[B3LYP-D4/C-PCM with no outer waters] [Co(H2PO4)(H2O)5]⁺ in aqueous solution, octahedral, quartet, ligand bound by 1 phosphoryl O, protonated at phosphoryl O ×2; ligand, in any protonation state: phosphate: highest normal-mode frequency (harmonic) = 3827 cm^-1
[B3LYP-D4/C-PCM with no outer waters] [MoO2(C2H5O2)(OH)(H2O)] dissolved in water, distorted octahedral, singlet, ligand bound by 1 alcohol O and 1 alcohol OH, protonated at coordinated alcohol O; ligand, in any protonation state: ethylene glycol: highest normal-mode frequency (harmonic) = 3832 cm^-1